Calculations on monoclinic ordered Mg0.375Cd0.625Te (space group Pm) with HSE yield a computed maximum gap around the Fermi energy of 2.020 eV and a computed highest occupied to lowest unoccupied eigenvalue gap of 2.020 eV.
With HSE, we obtain for Ge_C (site 4 of 4) in orthorhombic TiSi6C7 (space group Imm2) (14.3% Ge doping) a computed maximum gap around the Fermi energy of 0.475 eV and a computed highest occupied to lowest unoccupied eigenvalue gap of 0.475 eV.